Simulation summary

Calculations on C replacing As in tetragonal BeZnSi2As4 [I-4, #82] (in the growth limit that most favours this defect) with r²SCAN with HSE06 band edges yield a defect formation energy at mid-gap of 1.63 eV.